First-principles data

[strained cells' levels (r²SCAN, without spin-orbit coupling)] Pb4AsP3 in P-1: deformation potential E_def of the valence band = 1.3 eV
[HSE06] rhombohedral molybdenum disulphide: calculated energy band gap = 1.4 eV
[r2SCAN] tetragonal cadmium diphosphide: shear modulus G = 30 GPa, modulus of elasticity = 78 GPa
[r2SCAN] magnesium niobium oxide (MgNb2O4) in P63/mmc: static k value = 11
[r2SCAN] nickel palladium oxide (NiPd3O8) in C2/m: r2SCAN-BTE κ_l ∥ a at 300 K = 45.77 W/mK, component of the lattice thermal conductivity tensor along b at 300 K (DFT-r2SCAN, BTE) = 67.85 W/mK, κ_L,c(300 K) from DFT (r2SCAN) + phonon BTE = 48.46 W/mK, thermal-conductivity-weighted median phonon mean free path at 300 K from r2SCAN BTE calculations = 108.6 nm, isotopically pure average lattice thermal conductivity at 300 K (r2SCAN, BTE) = 58.49 W/mK, fractional four-phonon contribution to the inverse lifetime of heat-carrying phonons at 300 K from Boltzmann transport theory at the r2SCAN level = 2.0 %
[AMSET (r²SCAN's bands fitted to HSE06's, with spin-orbit coupling)] GeO2 (germania) in I41/amd, temperature: 300, bands: hse06, carriers: electrons, doping: 19: thermoelectric power from AMSET for 10¹⁹ electrons/cm³ at 300 K = -128 μV K⁻¹, maximum n-type power factor at 300 K (AMSET) = 4.4 μW/(cm K²), AMSET-calculated best-axis power factor (PF) at 300 K, maximized over electron concentration = 4.6 μW/(cm K²), AMSET peak σS² along the most favourable axis divided by σS² along the least favourable axis at equal n-type doping and 300 K = 1.1, maximum figure of merit zT under electron doping at 300 K using an assumed lattice thermal conductivity = 0.13
[r2SCAN] cobalt ruthenium silicide (CoRuSi2) in P4/mmm: cell volume per atom = 12 Å^3/atom
[r2SCAN] zirconium beryllium boride (Zr4BeB7) in P-6m2: E_f = -1.0 eV/atom
[r2SCAN] NdZn2Ge2 in I4/mmm, (103) surface: WF = 3.9 eV
[r2SCAN] scandium zirconium nitride (Sc3Zr2N5) in R-3m: E_f = -2.1 eV/atom
[perturbation theory (r²SCAN+U)] thallium copper oxide (TlCuO) in I4/m: electronic contribution to the dielectric constant as entered in AMSET = 7.0
[HSE06] BeGeSb2 in I-42d: calculated smallest direct band-gap energy E_g,dir = 0.93 eV
[r2SCAN] ZnGaSbTe in Pmc21: density = 5.51 g/cm³, signed distance to the hull of all other phases (positive above) = 78 meV per atom, E_coh = 2.60 eV/atom
[anisotropic Eliashberg theory in r²SCAN] ErGa6 intermetallic in P4/nbm: anisotropic Migdal–Eliashberg critical temperature T_c calculated with r²SCAN = 1.6 K
[r2SCAN] (11-20)-oriented rhombohedral barium cerate surface in R-3c: surface energy γ = 0.9 J m-2
[PBE0] LaZrSbO6 in P312: static k value = 18